cubic NbNiSn (space group F-43m) | r²SCAN | unscreened plasma energy of free electrons: 3.44 eV | lowest plasmon: 16.19 eV | sunlight absorbed by an opaque piece: 52 % | daylight through a 10 nm film: 10 % | mean interband ε2 from 800 to 2500 nm: 8.1
C6H16Cl4N4Pt (space group P21/c) | HSE06 | calculated least direct gap: 3.14 eV | calculated band gap with spin-orbit coupling: 3.18 eV | calculated least direct gap with spin-orbit coupling: 3.18 eV